At the r2SCAN+rVV10 level, rutile TiO2 with 1 Ti replaced by B and 1 O by F in a supercell of 8 formula units (lowest in energy of the arrangements tried, relaxed to σ_ij = 0, P1 space group, indexed on the ideal rutile cell with a ≤ b) (remark: this method missed its lab check; the cell is polar, so this may be a frozen ferroelectric's response; undoped rutile TiO2 comes out much too soft) shows a wavenumber of the soft transverse optical phonon polarised along a of 84 cm^-1, an ω_soft (E ∥ b) of 134 cm^-1, a frequency of the soft mode polarized along c of 148 cm^-1, a soft-mode fraction of the ionic dielectric constant along a of 0.16, a soft-mode fraction of the ionic dielectric constant along b of 0.26 and a c-axis soft-mode contribution normalized to the c-axis ionic dielectric constant of 0.27.
At the ωB97M-V//ωB97X-D3(BJ) level, the addition channel of the gas-phase MoO2F2 + SiH4 reaction leading to MoO(SiH3)(OH)F2 (remark: not checked against measurements) shows an enthalpic barrier at 298 K from infinitely separated reactants along the singlet reaction path of 166.6 kJ/mol.
At the LC-ωPBE-D3(BJ)/SMD//B3LYP-D4 level, aqueous Si-Ge scission with OH⁻ as the etching species (SiH2(OH)-Ge(GeH3)3 cluster for SiGe) (3 additional explicit water molecules, 1 M etchant, associative mechanism) (remark: this method missed its lab check) shows a ΔG of the product complex vs. separated reactants (25 °C) of -69.1 kJ/mol.
According to DFT-r2SCAN, the 14 Zn atoms in amorphous 2:2:1 indium-gallium-zinc oxide (defect-free, melt-quenched sample 7) (remark: not checked against measurements; a learned potential made the glass) has an initial-state Zn 1s core-level shift (CLS) from the mean binding energy of all Zn sites, averaged over the 11 with 4 O nearest neighbours of 0.01 eV.
At the optB88-vdW//rev-vdW-DF2 level, the reaction MoCp2* + H* → Mo(Cp)* + CpH* on Mo(110) (remark: this method puts whole depositions too far uphill) shows a reaction energy E_rxn, non-interacting separate adsorbates of 0.60 eV.
At the detailed balance with unit sticking on r2SCAN+rVV10//rev-vdW-DF2 level, CH3CH2CH2CH3* on Rh(211) (remark: the same calculation in rev-vdW-DF2 missed its lab check on binding energies; the slab's lower magnetic state isn't used) shows a log₁₀ of the desorption rate coefficient in s⁻¹ at 200 °C of 6.7, a log₁₀ of the desorption rate coefficient in s⁻¹ at 300 °C of 8.2 and a log₁₀ of the desorption rate coefficient in s⁻¹ at 400 °C of 9.2.
According to HSE06-D3(BJ)//r2SCAN+rVV10, the reaction N-H* + Si2H6 → N-SiH3* + SiH4 (first ligand exchange) on β-Si3N4 (0001) surface with NH2 and NH densities of 6.0 and 6.0 nm⁻², respectively (1.50 nm² simulation cell) (remark: r2SCAN+rVV10 missed its lab check on barriers) has a forward reaction barrier from the adsorbed state of 1.22 eV, an E_TS − E(separated reactants) of 0.78 eV, a reverse reaction barrier relative to the adsorbed product state of 1.76 eV and an energetic span of the reaction path, desorption included (largest rise from any state to a later one) of 1.22 eV.
At the optB88-vdW//rev-vdW-DF2 level, the reaction Ru(Me-amd)2(CO)2* → Ru(CH3NC(CH3)NCH2)(Me-amd)(CO)2* + H* on Ru(0001) precovered with 10.1 H per nm² (1.59 nm² cell, Me-amd: N,N'-dimethylacetamidinate) (remark: the same calculation in rev-vdW-DF2 missed its lab check on clean surfaces' barriers; the search may have missed a lower arrangement of the layer; it binds differently on the clean surface) shows a change in transition-state energy from the clean surface, with both energies relative to the gas of 0.77 eV.
According to B2GP-PLYP-D3(BJ)//ωB97X-D3(BJ), the gas-phase dissociative electron attachment e⁻ + RuO2I → RuOI + O⁻ (remark: not checked against measurements; a ground state's spin is unsure) has a reaction threshold energy from thermochemistry at 0 K of 4.14 eV.
According to RPBE//r2SCAN+rVV10, the reaction Al(acac)* + F* + Sn(acac)2(g) → Al(acac)2* + SnF(acac)(g) at the added Al atom (originally bonded to 5 F) on α-AlF3(01-12) with one extra AlF3 formula unit (in-plane supercell area: 1.92 nm2) (remark: not checked against measurements; a state may be metastable) has a ΔE_rxn for the ligand-uptake step of -1.19 eV.
According to HSE06 on r2SCAN geometries, an O atom (bonded to 1 Ga and 2 Zn; 2.88 Å from the defect) at interstitial H (charge +1; as a hydroxyl; nearest metals Ga at 2.4 Å, Zn at 2.4 Å, Zn at 2.6 Å, Ga at 3.2 Å and Zn at 3.4 Å) in amorphous 1:3:6 indium-gallium-zinc oxide (remark: such values missed their lab check; a learned potential made the glass) has a nuclear quadrupole coupling constant C_Q of ¹⁷O of 5.01 MHz.
According to DFT-r2SCAN, interstitial N at the coincidence interface of Si-terminated CoSi2(111) with N-terminated wurtzite AlN(000-1) (lowest-energy site, one solute atom per 1.10 nm², 9:13 surface unit cell match, twist angle 13.9°, AlN strain 0.7% and 0.7%) (remark: an idealized interface, with no sites tried inside the AlN) has a nearest Si neighbor distance of the N solute of 1.76 Å, a nearest Co neighbor distance of the N solute of 2.00 Å, a net atomic charge of the N solute (Bader) of -1.99 e and a V_Vor(N solute) of 10.3 Å^3.
According to PBEsol ΔSCF on r2SCAN geometries, a molybdenum-on-tungsten substitution in 2H-WS2 (P63/mmc, #194) (2H polytype, at the measured lattice, charge 0, atom: W with 6 S at 2.40 Å, 3.2 Å from the defect) (remark: such values missed their lab check, which had only other elements) has a ΔBE(W 4f) vs. defect-free bulk of 0.01 eV.
At the PBE0-D3(BJ)/SMD//B3LYP-D4 level, the aqueous cleavage of the Si-Si bond of SiH2(OH)-SiH2F (a cluster model of silicon) by OH⁻ (3 further explicit waters, etchant at 1 mol/L, associative path) (remark: this method missed its lab check) shows a ΔG of the product complex vs. separated reactants (25 °C) of -87.6 kJ/mol.
At the transition-state theory on ωB97M-V//r2SCAN+rVV10 level, the reaction [C2H5O]* + MoO2Cl2 → Cl* + [C2H5O]MoO2Cl at a full inhibitor layer of ethanol (bound by EtOH + OH* → C2H5O* + H2O; 4.7 per nm²) on amorphous Ta2O5 with 4.7 OH/nm² (cell footprint 1.27 nm², gas pressure set to 10 Pa) (remark: not checked against measurements; from a constrained structure, not a true saddle; one patch of a glass that a learned potential made; the products lie above the transition state; the slab has a lower form; with estimated vibrations) shows an E_a(from adsorbed state, 400 °C) in the Arrhenius rate law of 0.35 eV, a lg(k/s⁻¹) for the reaction starting from the adsorbed state, 400 °C of 10.6 and a decadic logarithm of the reaction probability per incident molecule at 400 °C of -1.1.
At the DFT-r2SCAN level, molybdenum substituted for titanium at the (011) twin boundary in C54-structured TiSi2 (most stable site, one solute atom per 1.13 nm², with a the shortest axis and c the longest) shows a nearest Si neighbor distance of the Mo solute of 2.49 Å, a nearest Ti neighbor distance of the Mo solute of 3.19 Å, a net atomic charge of the Mo solute (Bader) of 0.21 e and a V_Vor(Mo solute) of 14.0 Å^3.
At the r2SCAN-D4//ωB97X-D3(BJ) level, the reactant complex of the gas-phase protolysis Nb((CH3)3CN)(N(CH3)2)3 + HCOOH → Nb((CH3)3CN)(N(CH3)2)2(HCOO) + HN(CH3)2 (spin singlet) (remark: not checked against measurements) shows an enthalpy at 298 K with respect to the infinitely separated reactants of -53.3 kJ/mol.
At the DFT-HSE06 level, an yttrium-on-lanthanum substitution in A-La2O3 (M_tot = 0 μ_B at q = 0, M_tot = 1 μ_B at q = -1) (remark: the host itself traps this carrier about as well) shows an ε(-1/0) − E_v of 5.09 eV and an E_c − ε(-1/0) of 0.14 eV.
At the DFT-HSE06 level, a Si vacancy near the interface of SiO2 on the polar faces of 4H-SiC (model 4) (SiO2 on carbon-face (000-1) 4H-SiC, site in the SiC 3.8 Å away from interface 2, with 4 nearest-neighbour C) (remark: one site in one model; the defect moves or rebonds away from this site; this method missed its lab check; includes rebonding) shows an optical transition level for charge +1 → 0 above E_V of 4H-SiC of 2.64 eV, a reorganization energy in the final charge state, q = +1 → 0 of 0.64 eV, an optical transition level for charge 0 → +1 above E_V of 4H-SiC of 1.29 eV, a reorganization energy in the final charge state, q = 0 → +1 of 0.72 eV and a mass-weighted displacement ΔQ between charge states +1 and 0 of 11.0 amu^½ Å.
At the LAK on r2SCAN geometries level, an H atom (neighbours In at 1.82 Å (which has 5 O); nearest O at 2.59 and 2.65 Å) at interstitial H (charge -1; as H on metal; nearest metals In at 1.8 Å, In at 2.6 Å, In at 2.7 Å, In at 3.0 Å and In at 3.1 Å) in amorphous indium zinc oxide with an atomic In:Zn ratio of 5:1 (remark: such values missed their lab check, which had only other elements; a learned potential made the glass; usually not the lowest form at this charge) shows a C_Q (e²qQ/h) of ²H of 0.046 MHz and an asymmetry parameter of the nuclear quadrupole interaction of 0.11.
At the one-shot HSE06 on r2SCAN+rVV10 orbitals and geometries level, a slab model of the orthorhombic Pca21 HfO2 (111) surface (free-standing, 8 cation layers) (bulk polarization along c, pristine surfaces) (remark: not checked against measurements; the k-mesh can miss a band edge) shows an electron affinity from the bulk CBM at the positive polar surface of 0.10 eV and an electron affinity from the bulk CBM at the negative polar surface of 3.77 eV.
According to DFT-r2SCAN, polar orthorhombic (Pca21) ZrO2 with Y on 6.25% of the cation sites, Si on 3.12% of the cation sites and compensating vacancies on 1.56% of the O sites (stress-free, one quasi-random Zr29Y2SiO63 cell, single domain, axis 1 the long one and 3 along the polarization as counted from fluorite) (remark: not checked against measurements) has a piezoelectric constant e31 of -0.79 C/m², a piezoelectric constant e32 of -1.13 C/m², a piezoelectric constant e15 of 0.02 C/m² and a piezoelectric constant e24 of 0.81 C/m².
At the LAK on r2SCAN geometries level, an O atom (bonded to 3 Ga at 1.84 to 1.93 Å) in amorphous Ga-Zn oxide (Ga:Zn = 2:1) (defect-free, quenched sample 2) (remark: such values missed their lab check; a learned potential made the glass) shows a nuclear quadrupole coupling constant C_Q of ¹⁷O of 5.03 MHz.
At the DFT-HSE06 level, H interstitial in amorphous In-Ga-Zn-O (In:Ga:Zn = 10:1:1) (mean value over the sites) (remark: a learned potential made the glass; probably too shallow; leaves out levels buried in the valence band, so may be too shallow) shows a filled Kohn-Sham defect level of H relative to the conduction band minimum (CBM) in the -1 charge state of -1.59 eV.